Simulation summary

glassy Hf₂Si₂O₅N₂, reaction Hf-O + H2 → Hf-H + H-O of one molecule with one Hf-O bond, at one 2.11 Å bond picked for a low product, with the attacked Hf bonded to 4 O and 2 N, and the leaving O to 3 Hf at angles of 91° and 122° to the bond, with the molecule beside it, before it reacts; r²SCAN+rVV10 (remark: a learned potential made the glass); QTAIM charge of the attacked Hf center: 2.51 e; partial charge (Bader) on the leaving O: -1.32 e; Bader charge on the attacking H atom of the molecule: -0.08 e; net Bader charge on the transferring H: 0.06 e